Simulation summary

Within r2SCAN, the (110) facet of Co2AlB2 (space group Cmmm, orthorhombic) (outermost layer Co, subsurface B) is found to have a workfunction of 5.07 eV. A magnesium-for-aluminum substitution in Ag2InAlTe4 (space group I-4, tetragonal) (defect formation energy minimized over growth conditions) was studied in r²SCAN+rVV10 with HSE06 band edges, where its formation energy in the 0 charge state with the Fermi level at the valence band maximum equals 0.93 eV and its formation energy in the -1 charge state with the Fermi level at the valence band maximum equals 0.97 eV. Within HSE06, O vacancy in monoclinic Y2O3 (space group C2/m) (site 4i at 0.03 0 0.66) (remark: further charges may be stable) is found to have a trap level E_t − E_v (-/2-) of 5.45 eV and a trap depth E_c − E_t (-/2-) of 0.16 eV. Within HSE06, the (011) facet of parakeldyshite (Na2ZrSi2O7) (outermost layer Na, subsurface O, from the bulk band edges) is found to have an E_vac − E_CBM of 0.70 eV. Within r2SCAN, the (001) surface of Nb2P5 (space group Pnma) (ending in P over P, 2 Nb and P) is found to have an azimuthally averaged tensile surface stress of 2.1 N/m. The (001) surface of ErZrSb (space group I4/mmm) (ending in Er over Sb) was studied in r2SCAN, where its outward displacement of the outermost Er atoms relative to the slab centre equals -0.22 angstrom. Within r²SCAN+U, the (100) surface of CaMo2O4 (space group Fd-3m) (ending in half a plane of Mo over 2 O) is found to have a surface energy σ of 2.20 J m⁻². Within r²SCAN with HSE06 band edges, a sulfur vacancy in La4Si2O7S3 (space group I41/amd, tetragonal) (Wyck. 4a, frac. coords. 0 0.75 0.12) (remark: further charges may be stable) is found to have a number of unpaired electrons (q = +2) of 0.00, a number of unpaired electrons (q = +1) of 1 and a number of unpaired electrons (q = 0) of 0.00. A chromium-for-germanium substitution in Ca4GeP4 (space group P42/nmc, tetragonal) was studied in r²SCAN with HSE06 band edges (remark: further charges may be stable), where its zero-phonon transition energy for electron capture by the q = +1 defect equals 0.43 eV, its lattice relaxation energy for electron capture by the +1 charge state equals 0.24 eV, its ⟨ħω⟩ (e⁻ capture, initial q = +1) equals 41 meV, its lower limit on the Huang–Rhys factor for electron capture by a center of charge +1 equals 5.8 and its classical CC-diagram barrier to nonradiative electron trapping by a defect of charge +1 equals 0.04 eV. Se vacancy in AgAl3As2Se2 (space group P-4m2) (in the growth that favours it most) was studied in r²SCAN with HSE06 band edges, where its formation energy in the +2 charge state with the Fermi level at the valence band maximum equals 1.52 eV, its formation energy in the 0 charge state with the Fermi level at the valence band maximum equals 1.80 eV, its formation energy in the -1 charge state with the Fermi level at the valence band maximum equals 2.98 eV and its formation energy in the -2 charge state with the Fermi level at the valence band maximum equals 4.81 eV. O on Se's site in β-GaSe (space group P63/mmc) (in the growth that favours it most) was studied in r²SCAN+rVV10 with HSE06 band edges, where its formation energy ΔE_f with the Fermi level at the center of the bandgap equals 0.93 eV. Within r2SCAN, the (10-14) surface of alpha-B (space group R-3m) (ending in B over B) is found to have a surface energy σ of 3.21 J m⁻².